Simulation summary

alpha-cristobalite SiO2 by PBEsol (remark: doubtful: it includes the strain energy of another functional's geometry) -> total-energy difference E − E_P1 -35.65 meV per atom